DFT results

DD-r2SCAN predicts that Ti on Hf's site next to a vacancy of O in HfSiO4 [I41/amd] (in its lowest form at each charge) (remark: not checked against measurements) has a (+1/0) thermodynamic transition level above the valence band edge of 4.73 eV, a linear pressure coefficient of ε(+1/0) − E_VBM of -60 meV/GPa and a shift per unit pressure of the (+1/0) trap depth measured from the conduction band edge, E_C − E_T of 84 meV/GPa.
RPBE//r2SCAN+rVV10 gives the etch step (*Si)GeCl3 + *Si-Cl → *Si-*Si + GeCl4(g), where the two that stay were already bonded before the step (GeCl4 leaving, with a neighbour's Cl; once the site has reacted with 2 Cl2) on Si0.5Ge0.5(100)-(2×1), with one Cl on each dimer atom (at a site where one Ge atom starts bonded to Cl at 2.17, Cl at 2.17, Cl at 2.17, Si at 2.52 Å, 1.22 nm² cell) (remark: r2SCAN+rVV10 missed its lab check on barriers; a lower path may exist; includes the strain of a crowded layer; one random arrangement of the alloy) an activation energy of -0.68 eV and an E_a,rev (from the adsorbed products) of 0.93 eV.
HSE06 on r2SCAN geometries gives the recoil ejection of Hf from the surface of monoclinic HfO2(-111), initially bare, with O replaced by 2 Br at 3.1 per nm² (outward normal recoil of Hf (5 Hf-O, 2 Hf-Br surface bonds, depth 2.43 Å below the top atom), cell area 1.31 nm², 0 K) (remark: not checked against measurements) a ΔE for removal of neutral Hf to infinity (all atoms frozen) of 23.46 eV.
ωB97M-V/SMD//B3LYP-D4 predicts that the Si(NH2)3-OSiH3 + H2F3⁻ reaction in water (Si–O cleavage, silicon oxynitride cluster model) (extra explicit waters: 3, etchant: 1 M, mechanism: associative) (remark: this method missed its lab check; the change with temperature is unreliable; probably overstates the barrier, as another protonated group would leave first) has a free energy of activation ΔG_act (80 °C, max. rise from reactants or any prior minimum, even off-path) of 84.3 kJ/mol and a log10 of the pseudo-first-order Eyring rate constant per bond in s⁻¹ at 80 °C and 1 mol/L etchant of 0.4.